{"compound": "ordered Cd0.25Zn0.75O", "space_group": "P21", "system": "(102) face", "method": "r²SCAN", "ionization potential [eV]": 5.74}
{"compound": "SrCd2As6O18", "space_group": "R-3m", "system": "(11-23) surface", "method": "r²SCAN+rVV10", "ionization potential [eV]": 7.46}
{"compound": "Na2SbOF5", "space_group": "Pmn21", "system": "(100) face", "method": "r²SCAN+rVV10", "ionization potential [eV]": 5.79}
{"compound": "TaS2Cl2", "space_group": "C2/m", "system": "(001) face", "method": "r²SCAN+D4", "ionization potential [eV]": 5.54}
{"compound": "Pd3Th3Sb4", "space_group": "I-43d", "system": "(110) face", "method": "r²SCAN", "ionization potential [eV]": 4.43}
{"compound": "CuLa3SiS7", "space_group": "P63", "system": "(10-10) face", "method": "r²SCAN", "ionization potential [eV]": 5.57}
{"compound": "alpha-stannous oxide", "space_group": "P4/nmm", "system": "(001) face", "method": "r²SCAN+rVV10", "ionization potential [eV]": 4.44, "measured": "SnO (P4/nmm): ionisation energy 4.65 eV (film, p-type, measured in air, photoelectron spectroscopy in air)"}
{"compound": "MoPtMgO6", "space_group": "P312", "system": "(0001) face", "method": "r²SCAN", "ionization potential [eV]": 7.32}
{"compound": "ordered Ga0.2Al0.8N", "space_group": "R3m", "system": "(11-20) face", "method": "r²SCAN+rVV10", "ionization potential [eV]": 5.82}
{"compound": "BaO (barium monoxide)", "space_group": "I41md", "system": "(110) face", "method": "r²SCAN", "ionization potential [eV]": 3.07, "measured": "BaO (Fm-3m): ionisation energy 5 eV (photoemission threshold)"}
{"compound": "monoclinic Lu2O3", "space_group": "C2/m", "system": "(20-1) surface", "method": "r²SCAN", "ionization potential [eV]": 6.51}
{"compound": "WAlO4", "space_group": "C2/m", "system": "(20-1) face", "method": "r²SCAN+U", "ionization potential [eV]": 6.08}
{"compound": "TeSe2", "space_group": "C2", "system": "(100) surface", "method": "r²SCAN", "ionization potential [eV]": 5.35}
{"compound": "RhMg4LiF12", "space_group": "I41md", "system": "(100) face", "method": "r²SCAN", "ionization potential [eV]": 7.19}
{"compound": "CsAgZrTe2S", "space_group": "Cmcm", "system": "(010) surface", "method": "r²SCAN+rVV10", "ionization potential [eV]": 2.17}
{"compound": "Ca4Li2SiTe3", "space_group": "Pmmn", "system": "(102) face", "method": "r²SCAN", "ionization potential [eV]": 2.90}
{"compound": "W2Zn3TeO12", "space_group": "P2/c", "system": "(010) face", "method": "r²SCAN", "ionization potential [eV]": 7.50}
{"compound": "VGaSiO5", "space_group": "Pnma", "system": "(010) face", "method": "r²SCAN", "ionization potential [eV]": 6.51}
{"compound": "ZnF2·H2O", "space_group": "Cmcm", "system": "(110) face", "method": "r²SCAN", "ionization potential [eV]": 8.59}
{"compound": "CaSr2F6", "space_group": "Immm", "system": "(101) face", "method": "r²SCAN+rVV10", "ionization potential [eV]": 8.20}
{"compound": "GaScCaSiO6", "space_group": "P21/c", "system": "(110) face", "method": "r²SCAN", "ionization potential [eV]": 6.90}
{"compound": "DyPaO4", "space_group": "P4/mmm", "system": "(101) surface", "method": "r²SCAN", "remark": "4f levels left out", "ionization potential [eV]": 6.49}
{"compound": "SrFr2F4", "space_group": "Pbam", "system": "(110) face", "method": "r²SCAN+rVV10", "ionization potential [eV]": 5.61}
{"compound": "Sn2RbCsP2", "space_group": "P21/m", "system": "(10-1) face", "method": "r²SCAN", "ionization potential [eV]": 2.66}